Formula, Symmetry, Method, Remark, Heat of formation [eV per atom], measured
zircon-type YAsO4, -, WC, -, -2.38, -
Zn4SiGeSe8, "I-4, No. 82", PET-OMAD-S (machine-learned potential), -, -0.41, -
ZrNbFeCo3, "R3m, No. 160", PET-OMat-S (machine-learned potential), -, -0.22, -
Na9Ta2VTe12, "P3m1, No. 156", PET-MAD-S 1.6 (machine-learned potential), -, -0.80, -
lacunar spinel V4GeSe8, "F-43m, No. 216", PET-OMat-S (machine-learned potential), -, -0.65, -
Li2ZrF6, "P-31m, No. 162", PBEsol, -, -3.43, -
Sn3Si5C6Ge2, R3m, LDA, doubtful: it includes the strain energy of another functional's geometry, 0.40, -
wurtzite AlP, "P63mc, No. 186", revTPSS, doubtful: it includes the strain energy of another functional's geometry, -0.59, "AlP (F-43m): formation enthalpy -160 kJ/mol, or -0.85 eV/atom"
Ca3HfTi2Ir3Ga3, Imm2, HSE06, -, -0.50, -
FrRbK2Br3Cl, "Pm, No. 6", PET-MAD-S 1.6 (machine-learned potential), -, -2.08, -
HfZr3S8, "R-3m, No. 166", rev-vdW-DF2, -, -1.71, -
Sb2AsTe2, C2/m, r2SCAN-L, doubtful: it includes the strain energy of another functional's geometry, -0.05, -